## Cs$_{2}$NaY$_{4}$CuTa$_{8}$O$_{28}$ (C2, monoclinic)
HSE results
cell volume per atom: 14.7 Å³/atom